Computed values

crystal & space group & system & functional & remark & result \\
\hline
ordered HgSe$_{0.5}$S$_{0.5}$ & No. 115 & -3.6% biaxial strain in (100), no Poisson relaxation & PBE & without LO-TO splitting & highest Γ-point phonon frequency 241 cm-1 \\
LuInN$_2$ & No. 156 & - & GW (G0W0@PBE) & doubtful & theoretical E$_g$^dir 1.443 eV \\
ordered Ba$_{0.5}$Ca$_{0.5}$Si$_2$ & No. 10 & - & PET-OMAD-S (machine-learned potential) & - & lowest optical-branch frequency at the BZ center (negative for an imaginary mode) 106.5 cm-1 \\
1T-HfSe$_2$ & - & +1.2% shear deformation between [11$\bar{2}$0] and [0001] & r²SCAN+rVV10 & - & orientationally averaged effective hole mass (harmonic average) 0.394 m0 \\